[r2SCAN meta-GGA] Sr6Ga5N [R-3c, rhombohedral], (10-14) surface plane, outermost layer Sr, subsurface Sr and 2 Ga: vacuum work function = 2.7 eV
[r2SCAN meta-GGA] Mg6Ir [Cmcm, orthorhombic], (110) surface plane, outermost layer Mg, subsurface 2 Mg: vacuum work function = 3.5 eV
[r2SCAN meta-GGA] Mn6Ga2C [P4/mmm, tetragonal], (001) surface plane, outermost layer MnGa, subsurface 2 Mn: vacuum work function = 4.1 eV
[r2SCAN meta-GGA] Ba4Al5 [P63/mmc, hexagonal], (10-11) surface plane, outermost layer Ba, subsurface Al (out of 3 Al), Ba, Al, Al, Ba, 2 Al (out of 3 Al) and Ba: vacuum work function = 2.1 eV
[r2SCAN meta-GGA] B2 RhGa [Pm-3m, cubic], (111) surface plane, outermost layer Rh, subsurface Ga: vacuum work function = 4.6 eV
[r2SCAN meta-GGA] Zr2Co12P7 [P-6, hexagonal], (10-10) surface plane, outermost layer Co, subsurface P and Zr: vacuum work function = 4.2 eV
[r2SCAN meta-GGA] Ba8SrMg2 [C2/m], (010) surface, ending in Ba8SrMg2 over Ba8SrMg2: vacuum work function = 2.5 eV
[r2SCAN meta-GGA] Y6In2O [Fm-3m, cubic], (111) surface plane, outermost layer O, subsurface Y3In: vacuum work function = 3.4 eV
[r2SCAN meta-GGA] Fe3GaGe2 [P6/mmm, hexagonal], (10-10) surface plane, outermost layer FeGa, subsurface Ge: vacuum work function = 4.5 eV
[r2SCAN meta-GGA] D022 VNi3 [I4/mmm], (001) surface, ending in 2 Ni over VNi: vacuum work function = 4.5 eV
[r2SCAN meta-GGA] Ba7CaIr2O12 [R32], (01-12) surface, ending in BaCa (out of Ba3Ca) over O and O (remark: The ionisation energy lies outside the usual range, so it may be wrong): vacuum work function = 2.3 eV
[r2SCAN meta-GGA] MnFe3Si8 [P4/mmm, tetragonal], (001) surface plane, outermost layer Si, subsurface Fe, Si, Si, Fe, Si, Si and Fe: vacuum work function = 4.9 eV